We ran r2SCAN+rVV10 on NaHgAsS4 (001) (I-4) and found that its surface energy is 0.33 J/m2.
When LiCaPO4 (P63) is calculated with DFT (r2SCAN) (remark: without LO-TO splitting), the highest zone-center phonon is 1142 cm-1.
When KNa2PO4 (Pna21) is calculated with DFT (r2SCAN), the bulk modulus is 46 GPa.
We ran DFT (r2SCAN) on NaMg2AlSe4 (110) (Pmn21) and found that its ionization potential is 5.66 eV.
When Ga2Se5 (110) (I4/m) is calculated with DFT (r2SCAN), the surface energy is 0.17 J/m2.
When Ti4N3 (R-3m) is calculated with DFT (r2SCAN), the density is 5.19 g/cm³, the energy above competing phases is 21 meV/atom, the cohesive energy is 6.48 eV/atom and the states at Fermi level is 0.50 per eV per atom.
In experiments on Si2ON2 (Cmc21), the density is 2.8 g/cm³ (theoretical (fully dense) density). When sinoite (Si2ON2) is calculated with DFT (r2SCAN), the density is 2.81 g/cm³, the energy above competing phases is -27 meV/atom and the cohesive energy is 6.17 eV/atom.
When Ag2GaBO4 (I-4) is calculated with phonons at Γ and the response to a field (r2SCAN), the static permittivity, as AMSET was given it is 11.1 and the polar phonon's effective energy is 48 meV.
When Zn5BeSe4Br4 (Cmm2) is calculated with hybrid DFT (HSE06), the magnetic moment is 0.00 μB/atom.
When NaTaO2 (P63/mmc) is calculated with DFT (r2SCAN), the volume is 10.8 Å³/atom.
When K2Au (Fm-3m) is calculated with DFT (r2SCAN), the volume is 41.6 Å³/atom.
We ran Boltzmann transport with scattering in proportion to the density of states (r2SCAN's bands fitted to HSE06's, with spin-orbit coupling) on PtSeS (P3m1) (temperature: 600, bands: hse06) and found that its Seebeck coefficient without doping at 600 K, with scattering in proportion to the density of states is 78 μV/K.
When VMnFe2 (Fm-3m) is calculated with DFT (r2SCAN), the density is 7.33 g/cm³, the energy above competing phases is 114 meV/atom, the cohesive energy is 4.31 eV/atom and the states at Fermi level is 0.73 per eV per atom.
When Bi2Ti3O9 (Cc) is calculated with r2SCANh, the static dielectric constant is 85.8.
We ran r2SCAN+rVV10 on Y4PtS2 (Cmcm) and found that its density is 6.18 g/cm³, its energy above competing phases is 15 meV/atom, its cohesive energy is 5.96 eV/atom and its states at Fermi level is 0.47 per eV per atom.
Experiment gives ZnSiO3 (R-3) a density of 5.253 g/cm³ (ilmenite, X-ray density, powder X-ray diffraction). When ZnSiO3 ilmenite is calculated with hybrid DFT (HSE06), the calculated least direct gap is 6.15 eV, the density is 5.24 g/cm³ and the energy above competing phases is 142 meV/atom.